Computed values

Mn_{Sn} in La5Sn3O (#193) (site fraction 1/12) was studied in r2SCAN, where its density of states N(E) averaged over approximately EF ± 0.4 eV equals 0.593 states/eV per atom, its spin polarisation in the vicinity of the Fermi level equals -6.44 %, its net μ_spin per cell equals 0.450 μ_B and its maximum local spin moment equals 3.780 μ_B.
Within HISS, a (100) film of Fe4Pd4Ni5 (about 9 Å thick (on the ordered crystal's own axes), with Co for the outermost Fe) is found to have a maximum local spin moment of 3.513 μ_B.
Neutral B_{i} in Ir7In (#225) (periodic cell with 32 atoms) was studied in HSE06, where its density of states N(E) averaged over approximately EF ± 0.4 eV equals 0.550 states/eV per atom.
TbAg2Si2 (#139) was studied in HSE06, where its density of states N(E) averaged over approximately EF ± 0.2 eV equals 0.168 states/eV per atom, its spin polarisation in the vicinity of the Fermi level equals -0.25 % and its maximum local spin moment equals 6.078 μ_B.